Computed values

Si0.5Ge0.5(100)-(2×1), with one H on each dimer atom, then modified (H replaced by Cl: 3.3 per nm²), recoil ejection of SiCl from the surface, kick along the outward normal to the group SiCl as a whole, which has 3 Si-Ge bonds to the surface and whose Si lies 1.93 Å below the highest atom, 1.22 nm² cell at 0 K, one trajectory after a recoil of 8.046 eV by r2SCAN molecular dynamics => kinetic energy of the SiCl along the normal (at 126.7 fs) 0.81 eV, kinetic energy of the SiCl along the normal (at 161.9 fs) 0.54 eV, kinetic energy of the SiCl along the normal (at 205.9 fs) 0.36 eV